Computed values

HSE06 on r2SCAN geometries run on InGaZnO4 quenched into the amorphous state at 3 K ps⁻¹, Zn atom (neighbours O at 1.91, 1.92 and 1.96 Å; nearest metal In at 2.81 Å; 2.18 Å from the defect) at an O vacancy (charge +1; the missing O was bonded to 1 In, 1 Ga and 1 Zn; nearest metals In at 1.8 Å, Ga at 2.2 Å, Zn at 2.2 Å, Zn at 2.8 Å and Ga at 3.0 Å) (remark: not checked against measurements; a learned potential made the glass; it may ionize in a larger cell; the isotropic part lacks core polarization; this form is never the stable one in HSE06) finished: isotropic ⁶⁷Zn hyperfine coupling = 130 MHz, principal ⁶⁷Zn hyperfine value (smallest in size) = 122 MHz, principal ⁶⁷Zn hyperfine value (middle in size) = 123 MHz, principal ⁶⁷Zn hyperfine value (largest in size) = 145 MHz